Computed values

1. hydroxylated (111)-oriented slab of bixbyite In2O3 with 3.4 bridged OH groups per nm², surface O atom (bonded to In, and to Sn of the adsorbate; accepting an H bond from O; 0.7 Å above the adsorbate-free surface's top heavy atom) beside the adsorbed product of the step O-Sn(NMe2)3* + H2O → O-Sn(NMe2)2(OH)* + HNMe2 (earlier: Sn(NMe2)4 binds at O-H and loses NMe2 as HNMe2), at a coverage of 0.56/nm²: r²SCAN ΔSCF on r²SCAN+rVV10 geometries (remark: its lab check passed, but had no case like this; the product may have lower forms) O 1s BE (vs. E_vac of the adsorbate-free surface, one-point calibration to experiment) 533.70 eV, XPS chemical shift of O 1s from the substrate component -0.17 eV, initial-state contribution to the O 1s core-level shift relative to the substrate peak -0.49 eV, screening component of the substrate-referenced oxygen 1s binding-energy shift 0.32 eV
2. GaAl3P4 [P-43m], Ce on Ga's site, an ordered alloy: r²SCAN with HSE06 band edges (remark: not checked against measurements) zero-phonon line for electron capture in charge state +1 1.74 eV, lattice relaxation energy for electron capture by the +1 charge state 0.19 eV, ⟨ħω⟩ (e⁻ capture, initial q = +1) 44 meV, Huang–Rhys factor (lower bound) for electron capture in the +1 charge state 4.3, classical electron capture barrier ΔEb (initial charge +1) 3.17 eV, emission FWHM at 300 K for electron capture in charge state +1 0.26 eV